DFT results

Crystal, Symmetry, Case, Theory, Remark, Result
Mo4W5, "I4/mmm, #139", P = 5 GPa, MACE-MPA-0 (machine-learned potential), without LO-TO splitting, ω_max(Γ) 255 cm-1
InHf5, "P-62m, #189", -, DFT-PBEsol, -, bulk resistivity at room temperature 85.9 uOhm cm
ZnFr2F5, "P4/mmm, #123", under uniaxial strain of -2% in the [110] direction, DFT-r2SCAN, without LO-TO splitting, ω_max(Γ) 479 cm-1
RuYRbH6, "F-43m, #216", -, DFT-r2SCAN, -, frequency of the lowest Γ-point optical mode (negative values denote imaginary frequencies) 63.23 cm-1; average electronic part of the relative permittivity 4.858; n∞ (orientational average) 2.204; birefringence n∥ − n⊥ relative to the optic axis 0.000